[DFT (r2SCAN)] Ca₃Ni₄Si₂ (C2/m): colour CIELAB (L*) = 77, colour CIELAB (a*) = 3, colour CIELAB (b*) = 2, colour CIELAB (C*) = 4
[DFT (r2SCAN)] ScMnRu2C (P4/mmm): colour CIELAB (L*) = 77, colour CIELAB (a*) = -4, colour CIELAB (b*) = 2, colour CIELAB (C*) = 4
[DFT (r2SCAN)] IrPt₅ (C2/m): colour CIELAB (L*) = 90, colour CIELAB (a*) = 0.00, colour CIELAB (b*) = 3, colour CIELAB (C*) = 3
[r2SCAN+rVV10] ordered Sn₀.₅Ge₀.₅Se (P2₁/m): colour CIELAB (L*) = 84, colour CIELAB (a*) = -2, colour CIELAB (b*) = 0.00, colour CIELAB (C*) = 2
[DFT (r2SCAN)] Hf4ZnAl (C2/m): colour CIELAB (L*) = 79, colour CIELAB (a*) = 0.00, colour CIELAB (b*) = -2, colour CIELAB (C*) = 2
[DFT (r2SCAN)] La₂Ru₂Ga₂C (C2/m): colour CIELAB (L*) = 74, colour CIELAB (a*) = 0.00, colour CIELAB (b*) = -1, colour CIELAB (C*) = 1
[DFT (r2SCAN)] CaZnGa3 (I4mm): colour CIELAB (L*) = 82, colour CIELAB (a*) = 2, colour CIELAB (b*) = 2, colour CIELAB (C*) = 3
[r2SCAN+rVV10] Ba₃Pd₄Bi₂ (C2/m): colour CIELAB (L*) = 72, colour CIELAB (a*) = -1, colour CIELAB (b*) = 3, colour CIELAB (C*) = 4
[DFT (r2SCAN)] Sc₆Ru₅Rh (Immm): colour CIELAB (L*) = 69, colour CIELAB (a*) = -6, colour CIELAB (b*) = 0.00, colour CIELAB (C*) = 6
[DFT (r2SCAN)] SrCu5In2 (Immm): colour CIELAB (L*) = 89, colour CIELAB (a*) = 0.00, colour CIELAB (b*) = 13, colour CIELAB (C*) = 13
[DFT (r2SCAN)] TiRh2Cd (P4/mmm): colour CIELAB (L*) = 77, colour CIELAB (a*) = 3, colour CIELAB (b*) = 5, colour CIELAB (C*) = 5
[DFT (r2SCAN)] V₄AlSn (Cmmm): colour CIELAB (L*) = 78, colour CIELAB (a*) = -1, colour CIELAB (b*) = 0.00, colour CIELAB (C*) = 1
[DFT (r2SCAN)] Cu5Zn5Ga2 (R-3m): colour CIELAB (L*) = 82, colour CIELAB (a*) = 0.00, colour CIELAB (b*) = -2, colour CIELAB (C*) = 2
[DFT (r2SCAN)] InAl2Ge2 (P-3m1): colour CIELAB (L*) = 83, colour CIELAB (a*) = -1, colour CIELAB (b*) = 0.00, colour CIELAB (C*) = 1
[DFT (r2SCAN)] Hf₆CO (C2/m): colour CIELAB (L*) = 77, colour CIELAB (a*) = -2, colour CIELAB (b*) = 2, colour CIELAB (C*) = 3
[DFT (r2SCAN)] CaYZn (I4mm): colour CIELAB (L*) = 80, colour CIELAB (a*) = -5, colour CIELAB (b*) = 5, colour CIELAB (C*) = 7